Computed values

Crystal & Symmetry & System & Functional & Remark & Defect formation energy of dissolved Sn, chemical potentials fixed by bulk Sn and bulk Ti [eV] \\
\hline
TiSi2 & Fddd & Sn on Ti's site & RPBE on r2SCAN geometries & not checked against measurements & 4.54 \\